DFT results

compound  space group  system  theory  remark  work function [eV]
BaAgCrTe3  P21/m  (010) surface, 8.5 Å film  HSE06  doubtful: the k-mesh, or the interpolation on it, may be too coarse  4.3
MnTaTi<sub>4</sub>(0 1 0)  C2/m, no. 12  6.6 Å thick film  PBEsol  -  4.5
AuLaSTe  R-3m, no. 166  2D form, thickness of 2 layers  vdW-DF  -  5.0
MnCo2  Cmcm  (001) surface, 7.8 Å film  PBEsol  doubtful  5.1
Cu7GaSi2  I4/mmm  (100) surface, 7.9 Å film  r2SCAN+SOC  -  4.7
Pd8Cu  I4/mmm  (110) surface, 17.3 Å film  HISS  -  5.1
GeBiGaTe<sub>4</sub>  C2/m, no. 12  2D form, 1L nanosheet  r2SCAN+SOC  -  5.0
Pt3Ni  Pmmm  (110) surface, 8.8 Å film  HSE06  -  5.3
YMg<sub>5</sub>(1 0 1)  P4/mmm, no. 123  13.3 Å thick film  HISS  -  3.5
Cu<sub>5</sub>Ag(0 1 0)  Cmmm, no. 65  10.9 Å thick film  r2SCAN+SOC  -  4.6
In<sub>2</sub>Ti<sub>3</sub>(10-11)  R-3m, no. 166  7.8 Å thick film  r²SCAN  doubtful  4.2
Hf<sub>2</sub>MgC(11-20)  R-3m, no. 166  9.8 Å thick film  PBEsol  -  3.4